Computed values

Compound & Space group & Functional & Magnetic moment per atom [Bohr magnetons per atom] \\
\hline
rhombohedral Ru$_3$Te$_8$ & R$\bar{3}$, No. 148 & r²SCAN & 0.00 \\
orthorhombic Y$_3$HfN$_4$ & Cmmm, No. 65 & r²SCAN & 0.00 \\
orthorhombic Cu$_8$Si & Cmcm, No. 63 & r²SCAN & 0.00 \\
trigonal Sc$_3$CuGa$_2$ & P$\bar{3}$m1, No. 164 & r²SCAN & 0.00 \\
cubic Ni$_2$TiO$_4$ & Fd$\bar{3}$m, No. 227 & r2SCAN+U & 0.57 \\
RbNa2Ag3P2 & R-3m & r2SCAN+rVV10 & 0.00 \\
rhombohedral CaAl$_2$Sb$_2$O$_7$ & R32, No. 155 & HSEsol & 0.00 \\
hexagonal TiSe & P$\bar{6}$m2, No. 187 & r2SCAN+rVV10 & 0.00 \\